DFT results

## WF6 on hydroxylated monoclinic HfO2(001) with 7.6 bridging OH per nm², coverage 0.95 per nm², intact
r²SCAN+rVV10 results
distortion energy of the surface on adsorption: 1.17 eV
energy cost of distorting the adsorbate from its free geometry to its adsorbed geometry: 2.77 eV
interaction energy between the deformed adsorbate and the deformed surface: -5.57 eV
non-local dispersion part of the adsorption energy: -0.47 eV

## borazine adsorbed on bare Cu(111), coverage 1.14 per nm², intact
r²SCAN+rVV10 results
distortion energy of the surface on adsorption: 0.09 eV
energy cost of distorting the adsorbate from its free geometry to its adsorbed geometry: 0.21 eV
interaction energy between the deformed adsorbate and the deformed surface: -1.30 eV
non-local dispersion part of the adsorption energy: -0.62 eV

## NH2 on the unpassivated, Ti-terminated (111) surface of TiN, coverage 1.08 per nm², intact
r²SCAN+rVV10 results
remark: the slab's magnetism is unchecked; the slab's magnetism is probably much exaggerated
distortion energy of the surface on adsorption: 0.04 eV
energy cost of distorting the adsorbate from its free geometry to its adsorbed geometry: 0.01 eV
interaction energy between the deformed adsorbate and the deformed surface: -4.45 eV
non-local dispersion part of the adsorption energy: -0.15 eV
ΔZPE_ads: 0.12 eV
top harmonic vibrational wavenumber of the adsorbate: 3349 cm⁻¹

## RuCpEt(CO)2 adsorbed on 4H-SiC(0001), with one OH on each top Si atom, coverage 1.02 per nm², intact
r²SCAN+rVV10 results
remark: an idealized termination
distortion energy of the surface on adsorption: 0.03 eV
energy cost of distorting the adsorbate from its free geometry to its adsorbed geometry: 0.01 eV
interaction energy between the deformed adsorbate and the deformed surface: -0.65 eV
non-local dispersion part of the adsorption energy: -0.45 eV

## TiCp(OMe)3 adsorbed on hydroxylated α-Al2O3(0001), with 15.3 bridging OH per nm², coverage 0.73 per nm², intact
r²SCAN+rVV10 results
distortion energy of the surface on adsorption: 0.12 eV
energy cost of distorting the adsorbate from its free geometry to its adsorbed geometry: 0.12 eV
interaction energy between the deformed adsorbate and the deformed surface: -1.26 eV
non-local dispersion part of the adsorption energy: -0.55 eV

## hexafluoroacetylacetone (enol) adsorbed on bare Si(100), with buckled dimers (p(2×2)), coverage 0.85 per nm², intact
r²SCAN+rVV10 results
distortion energy of the surface on adsorption: 0.38 eV
energy cost of distorting the adsorbate from its free geometry to its adsorbed geometry: 3.67 eV
interaction energy between the deformed adsorbate and the deformed surface: -7.15 eV
non-local dispersion part of the adsorption energy: -0.44 eV

## MoO2Cl2 on the clean bixbyite In2O3(111) surface, coverage 0.56 per nm², intact
r²SCAN+rVV10 results
remark: at best metastable, as a reacted form is lower in r2SCAN+rVV10
distortion energy of the surface on adsorption: 0.60 eV
energy cost of distorting the adsorbate from its free geometry to its adsorbed geometry: 1.61 eV
interaction energy between the deformed adsorbate and the deformed surface: -4.20 eV
non-local dispersion part of the adsorption energy: -0.43 eV
ΔZPE_ads: 0.03 eV
top harmonic vibrational wavenumber of the adsorbate: 1023 cm⁻¹

## SiH2I2 adsorbed on dehydrated a-SiO2 with strained, exposed Si sites and a free OH density of 1.4 nm⁻², coverage 0.69 per nm², intact
r²SCAN+rVV10 results
remark: one small patch, and a learned potential made the glass; the surface is metastable, as it has a lower form; at best metastable, as a reacted form is lower in r2SCAN+rVV10
distortion energy of the surface on adsorption: 0.03 eV
energy cost of distorting the adsorbate from its free geometry to its adsorbed geometry: 0.02 eV
interaction energy between the deformed adsorbate and the deformed surface: -0.71 eV
non-local dispersion part of the adsorption energy: -0.44 eV
ΔZPE_ads: 0.02 eV
top harmonic vibrational wavenumber of the adsorbate: 2316 cm⁻¹

## BF3 adsorption complex on clean Rh(111), coverage 1.01 per nm², intact
r²SCAN+rVV10 results
distortion energy of the surface on adsorption: 0.00 eV
energy cost of distorting the adsorbate from its free geometry to its adsorbed geometry: 0.02 eV
interaction energy between the deformed adsorbate and the deformed surface: -0.38 eV
non-local dispersion part of the adsorption energy: -0.22 eV
ΔZPE_ads: 0.00 eV
top harmonic vibrational wavenumber of the adsorbate: 1416 cm⁻¹

## H2O adsorbed on GaN(0001), F-terminated at θ = 3/4 with respect to top Ga, coverage 0.95 per nm², intact
r²SCAN+rVV10 results
remark: the slab has an unscreened polarization field; a bond of the surface opens
distortion energy of the surface on adsorption: 0.67 eV
energy cost of distorting the adsorbate from its free geometry to its adsorbed geometry: 0.08 eV
interaction energy between the deformed adsorbate and the deformed surface: -2.69 eV
non-local dispersion part of the adsorption energy: -0.12 eV
ΔZPE_ads: 0.13 eV
top harmonic vibrational wavenumber of the adsorbate: 3375 cm⁻¹

## ZrCp(NMe2)3 adsorbed on hydroxylated hexagonal La2O3(0001), with 10.0 OH per nm², coverage 0.83 per nm², intact
r²SCAN+rVV10 results
remark: one of several forms of this termination; the surface is metastable, as it has a lower form
distortion energy of the surface on adsorption: 0.52 eV
energy cost of distorting the adsorbate from its free geometry to its adsorbed geometry: 1.18 eV
interaction energy between the deformed adsorbate and the deformed surface: -3.00 eV
non-local dispersion part of the adsorption energy: -0.90 eV

## TaCl5 adsorbed on Si0.5Ge0.5(100) with OH on the Si and H on the Ge of each dimer, on alternate sides of the row, coverage 0.82 per nm², intact
r²SCAN+rVV10 results
remark: one random arrangement of the alloy
distortion energy of the surface on adsorption: 0.23 eV
energy cost of distorting the adsorbate from its free geometry to its adsorbed geometry: 0.43 eV
interaction energy between the deformed adsorbate and the deformed surface: -2.03 eV
non-local dispersion part of the adsorption energy: -0.47 eV
ΔZPE_ads: 0.02 eV
top harmonic vibrational wavenumber of the adsorbate: 399 cm⁻¹

## NH2 adsorbed on clean cubic TaN(100) (distorted), coverage 0.65 per nm², intact
r²SCAN+rVV10 results
remark: the thin slab distorts; the surface is metastable, as it has a lower form
distortion energy of the surface on adsorption: 0.66 eV
energy cost of distorting the adsorbate from its free geometry to its adsorbed geometry: 0.03 eV
interaction energy between the deformed adsorbate and the deformed surface: -4.42 eV
non-local dispersion part of the adsorption energy: -0.15 eV
ΔZPE_ads: 0.21 eV
top harmonic vibrational wavenumber of the adsorbate: 3555 cm⁻¹

## O2 adsorbed on Ge(100)-(2×1), with one Cl on each dimer atom, coverage 0.78 per nm², intact
r²SCAN+rVV10 results
remark: distant slab atoms move, so it may depend on the cell's size; at best metastable, as a reacted form is lower in r2SCAN+rVV10; a bond of the surface opens
distortion energy of the surface on adsorption: 1.47 eV
energy cost of distorting the adsorbate from its free geometry to its adsorbed geometry: 2.17 eV
interaction energy between the deformed adsorbate and the deformed surface: -3.96 eV
non-local dispersion part of the adsorption energy: -0.23 eV
ΔZPE_ads: 0.04 eV
top harmonic vibrational wavenumber of the adsorbate: 850 cm⁻¹

## HCOOH adsorption complex on clean Ta(110), coverage 0.81 per nm², intact
r²SCAN+rVV10 results
distortion energy of the surface on adsorption: 0.22 eV
energy cost of distorting the adsorbate from its free geometry to its adsorbed geometry: 3.61 eV
interaction energy between the deformed adsorbate and the deformed surface: -6.54 eV
non-local dispersion part of the adsorption energy: -0.34 eV
ΔZPE_ads: -0.02 eV
top harmonic vibrational wavenumber of the adsorbate: 3674 cm⁻¹

## adsorbed SiH4 on the clean (001) surface of C54-TiSi2, coverage 0.64 per nm², intact
r²SCAN+rVV10 results
remark: the thin slab distorts; the surface is metastable, as it has a lower form
distortion energy of the surface on adsorption: 0.35 eV
energy cost of distorting the adsorbate from its free geometry to its adsorbed geometry: 2.16 eV
interaction energy between the deformed adsorbate and the deformed surface: -3.53 eV
non-local dispersion part of the adsorption energy: -0.22 eV
ΔZPE_ads: -0.01 eV
top harmonic vibrational wavenumber of the adsorbate: 2120 cm⁻¹

## CF2 adsorbed on bare GaAs(110), coverage 0.74 per nm², intact
r²SCAN+rVV10 results
remark: a bond of the surface opens
distortion energy of the surface on adsorption: 1.29 eV
energy cost of distorting the adsorbate from its free geometry to its adsorbed geometry: 0.21 eV
interaction energy between the deformed adsorbate and the deformed surface: -2.81 eV
non-local dispersion part of the adsorption energy: -0.16 eV
ΔZPE_ads: 0.08 eV
top harmonic vibrational wavenumber of the adsorbate: 1059 cm⁻¹

## BuOH adsorbed on amorphous Si2N2O with 1.7 NH2, 3.4 OH and 3.4 NH per nm², coverage 0.85 per nm², intact
r²SCAN+rVV10 results
remark: one small patch, and a learned potential made the glass; the surface is metastable, as it has a lower form
distortion energy of the surface on adsorption: 0.18 eV
energy cost of distorting the adsorbate from its free geometry to its adsorbed geometry: 0.05 eV
interaction energy between the deformed adsorbate and the deformed surface: -1.36 eV
non-local dispersion part of the adsorption energy: -0.30 eV

## HBr adsorbed on Ir(111)-(2×2)-O with 0.25 ML O in fcc hollows, coverage 0.98 per nm², intact
r²SCAN+rVV10 results
remark: at best metastable, as a reacted form is lower in r2SCAN+rVV10
distortion energy of the surface on adsorption: 0.08 eV
energy cost of distorting the adsorbate from its free geometry to its adsorbed geometry: 0.02 eV
interaction energy between the deformed adsorbate and the deformed surface: -0.86 eV
non-local dispersion part of the adsorption energy: -0.27 eV
ΔZPE_ads: 0.05 eV
top harmonic vibrational wavenumber of the adsorbate: 2225 cm⁻¹

## NH3 adsorbed on amorphous InGaZnO4 with 6.9 OH per nm², coverage 0.86 per nm², intact
r²SCAN+rVV10 results
remark: one small patch, and a learned potential made the glass; the surface is metastable, as it has a lower form
distortion energy of the surface on adsorption: 0.43 eV
energy cost of distorting the adsorbate from its free geometry to its adsorbed geometry: 0.02 eV
interaction energy between the deformed adsorbate and the deformed surface: -1.48 eV
non-local dispersion part of the adsorption energy: -0.16 eV
ΔZPE_ads: 0.13 eV
top harmonic vibrational wavenumber of the adsorbate: 3583 cm⁻¹

## adsorbed PH3 on fluorinated bixbyite-phase Y2O3(111) with a bridging F density of 3.1 nm⁻², coverage 0.52 per nm², intact
r²SCAN+rVV10 results
distortion energy of the surface on adsorption: 0.04 eV
energy cost of distorting the adsorbate from its free geometry to its adsorbed geometry: 0.02 eV
interaction energy between the deformed adsorbate and the deformed surface: -0.64 eV
non-local dispersion part of the adsorption energy: -0.14 eV
ΔZPE_ads: 0.06 eV
top harmonic vibrational wavenumber of the adsorbate: 2455 cm⁻¹

## GaMe3 adsorbed on AlN(0001), with NH2 on three in four of the top Al atoms and NH3 on the rest, coverage 1.00 per nm², intact
r²SCAN+rVV10 results
remark: the slab has an unscreened polarization field
distortion energy of the surface on adsorption: 0.25 eV
energy cost of distorting the adsorbate from its free geometry to its adsorbed geometry: 0.39 eV
interaction energy between the deformed adsorbate and the deformed surface: -1.47 eV
non-local dispersion part of the adsorption energy: -0.37 eV

## Ti(NMe2)4 adsorbed on bare Ru(0001), coverage 0.99 per nm², intact
r²SCAN+rVV10 results
distortion energy of the surface on adsorption: 0.49 eV
energy cost of distorting the adsorbate from its free geometry to its adsorbed geometry: 1.72 eV
interaction energy between the deformed adsorbate and the deformed surface: -5.90 eV
non-local dispersion part of the adsorption energy: -1.49 eV

## O3 on hydroxylated monoclinic ZrO2(-111) with 4.5 bridging OH per nm², coverage 0.75 per nm², intact
r²SCAN+rVV10 results
distortion energy of the surface on adsorption: 0.61 eV
energy cost of distorting the adsorbate from its free geometry to its adsorbed geometry: 0.33 eV
interaction energy between the deformed adsorbate and the deformed surface: -1.91 eV
non-local dispersion part of the adsorption energy: -0.26 eV
ΔZPE_ads: 0.04 eV
top harmonic vibrational wavenumber of the adsorbate: 1069 cm⁻¹

## SiMe3(NEt2) adsorbed on W(110), with half a layer of O in threefold hollows (2×1), coverage 0.88 per nm², intact
r²SCAN+rVV10 results
distortion energy of the surface on adsorption: 0.02 eV
energy cost of distorting the adsorbate from its free geometry to its adsorbed geometry: 0.17 eV
interaction energy between the deformed adsorbate and the deformed surface: -1.13 eV
non-local dispersion part of the adsorption energy: -0.70 eV

## MeNH2 adsorbed on bare anatase TiO2(101), coverage 0.86 per nm², intact
r²SCAN+rVV10 results
distortion energy of the surface on adsorption: 0.21 eV
energy cost of distorting the adsorbate from its free geometry to its adsorbed geometry: 0.02 eV
interaction energy between the deformed adsorbate and the deformed surface: -1.70 eV
non-local dispersion part of the adsorption energy: -0.21 eV

## HexSH adsorbed on β-Si3N4(0001) with 6.0 F and 6.0 NH per nm², coverage 0.67 per nm², intact
r²SCAN+rVV10 results
distortion energy of the surface on adsorption: 0.02 eV
energy cost of distorting the adsorbate from its free geometry to its adsorbed geometry: 0.03 eV
interaction energy between the deformed adsorbate and the deformed surface: -0.72 eV
non-local dispersion part of the adsorption energy: -0.42 eV

## SiHCl3 adsorbed on hydroxylated wurtzite ZnO(10-10), with 3.0 terminal OH, 3.0 bridging OH and 3.0 H2O per nm², coverage 0.75 per nm², intact
r²SCAN+rVV10 results
remark: at best metastable, as a reacted form is lower in r2SCAN+rVV10; a bond of the surface opens
distortion energy of the surface on adsorption: 2.59 eV
energy cost of distorting the adsorbate from its free geometry to its adsorbed geometry: 3.53 eV
interaction energy between the deformed adsorbate and the deformed surface: -7.25 eV
non-local dispersion part of the adsorption energy: -0.52 eV
ΔZPE_ads: 0.05 eV
top harmonic vibrational wavenumber of the adsorbate: 2117 cm⁻¹

## HfCp(NMe2)3 adsorbed on bare β-Mo2N(001), coverage 0.69 per nm², intact
r²SCAN+rVV10 results
remark: the surface is metastable, as it has a lower form
distortion energy of the surface on adsorption: 0.71 eV
energy cost of distorting the adsorbate from its free geometry to its adsorbed geometry: 2.54 eV
interaction energy between the deformed adsorbate and the deformed surface: -6.47 eV
non-local dispersion part of the adsorption energy: -1.44 eV

## Ga(CH3)3/MgO(100) (clean surface), coverage 0.71 per nm², intact
r²SCAN+rVV10 results
distortion energy of the surface on adsorption: 0.23 eV
energy cost of distorting the adsorbate from its free geometry to its adsorbed geometry: 0.46 eV
interaction energy between the deformed adsorbate and the deformed surface: -2.10 eV
non-local dispersion part of the adsorption energy: -0.38 eV